Simulation summary

| formula | space group | system | theory | surface energy σ [J/m²] |
|---|---|---|---|---|
| Tl2Hg5Te8 | I-4m2, no. 119 | (112) slab | r2SCAN+rVV10 | 0.29 |